Relaxed structures from a DFT study of the reaction SiH4* → SiH3* + H* on Si-terminated tetragonal MoSi2(112) precovered with 16.9 F per nm²

They can include metastable forms and reference structures, such as a clean host or a free molecule. Learned potentials proposed many of the starting structures, and made any amorphous part.

A slab (F21Mo24Si60), relaxed in rev-vdW-DF2 with the first 48 atoms held:
105
Lattice="12.8556 0 0 -3.222 9.6417 0 0 0 25" pbc="T T F"
Si 3.178 3.18 6
Si 9.606 3.18 6
Si -0.039 6.394 6
Si 6.389 6.394 6
Si 3.172 9.608 6
Si 9.6 9.608 6
Si 5.609 2.397 6.673
Si 12.036 2.397 6.673
Si 2.392 5.611 6.673
Si 8.82 5.611 6.673
Si -0.825 8.825 6.673
Si 5.603 8.825 6.673
Mo 1.581 1.583 7.321
Mo 8.009 1.583 7.321
Mo 4.793 4.797 7.321
Mo 11.22 4.797 7.321
Mo 1.576 8.011 7.321
Mo 8.004 8.011 7.321
Si 3.982 0.769 7.968
Si 10.41 0.769 7.968
Si 0.765 3.983 7.968
Si 7.193 3.983 7.968
Si 3.977 7.197 7.968
Si 10.404 7.197 7.968
Si 3.196 3.199 8.641
Si 9.624 3.199 8.641
Si -0.02 6.413 8.641
Si 6.407 6.413 8.641
Si 3.191 9.627 8.641
Si 9.619 9.627 8.641
Mo 5.597 2.385 9.289
Mo 12.024 2.385 9.289
Mo 2.38 5.599 9.289
Mo 8.808 5.599 9.289
Mo -0.836 8.813 9.289
Mo 5.591 8.813 9.289
Si 1.57 1.571 9.937
Si 7.997 1.571 9.937
Si 4.781 4.785 9.937
Si 11.209 4.785 9.937
Si 1.564 7.999 9.937
Si 7.992 7.999 9.937
Si 4 0.787 10.609
Si 10.428 0.787 10.609
Si 0.784 4.001 10.609
Si 7.212 4.001 10.609
Si 3.995 7.215 10.609
Si 10.423 7.215 10.609
Mo 3.177 3.192 11.222
Mo -0.043 6.416 11.233
Mo 6.381 6.366 11.241
Mo 3.178 9.593 11.235
Mo 9.595 3.179 11.261
Mo 9.607 9.61 11.259
Si 2.321 5.624 11.89
Si 5.596 2.298 11.987
Si 12.01 2.364 12.005
Si 8.757 5.552 12.024
Si 5.552 8.736 12.032
Si -0.843 8.827 12.013
Si 8.038 1.556 12.431
Si 4.791 4.733 12.45
Si 11.209 4.83 12.443
Si 7.996 7.993 12.431
Si 1.586 1.65 12.498
Si 1.585 8.037 12.464
Mo 0.748 4.086 13.107
Mo 4.007 0.787 13.201
Mo 10.474 0.803 13.222
Mo -2.408 7.258 13.214
Mo 7.184 3.953 13.314
Mo 3.974 7.131 13.267
Si 3.026 3.133 13.747
Si 9.093 9.04 14.238
Si 9.19 2.638 14.266
Si -0.484 5.891 14.262
Si 2.659 8.934 14.406
Si 2.512 5.432 14.51
Si 5.612 5.521 14.546
F 2.908 0.122 15.045
F 6.92 0.818 14.958
F -0.117 3.237 15.024
F 9.373 6.394 15.025
Si -1.098 8.3 15.05
F 6.203 9.417 14.989
Si 11.891 1.816 15.055
F 10.025 4.072 15.115
Si 8.485 5.006 15.078
Si 5.269 8.053 15.132
F 0.505 0.957 15.207
F 4.813 1.901 15.206
Si 6.368 2.494 15.186
F 0.389 7.419 15.168
F 6.626 7.021 15.454
F 8.834 2.121 15.787
F -0.898 5.502 15.787
F 8.641 8.699 15.762
F 2.198 8.846 15.948
F 5.132 5.033 16.017
F 2.279 5.42 16.101
F 11.395 1.821 16.561
F 8.155 4.985 16.628
F -1.573 8.249 16.561
F 4.775 8.217 16.632
F 6.527 2.68 16.75
